We ran r2SCAN meta-GGA on the Ru_Ti substitutional defect at the (113) twin boundary in C54-type TiSi2 (most stable site, one solute atom per 0.72 nm², with a the shortest axis and c the longest) and found that its r_min(Ru–Si) measured from the solute is 2.39 Å, its r_min(Ru–Ti) measured from the solute is 3.10 Å, its Bader charge of the Ru solute is -1.01 e and its Voronoi polyhedral volume of the Ru solute atom is 13.7 Å³.